DFT results

With r2SCAN meta-GGA, we obtain for monoclinic lithium trititanate in P21/m a depth of the self-trapped hole's level of 1.76 eV, a hole self-trapping energy of 0.73 eV and a depth of the level of a hole self-trapped on O of 1.76 eV.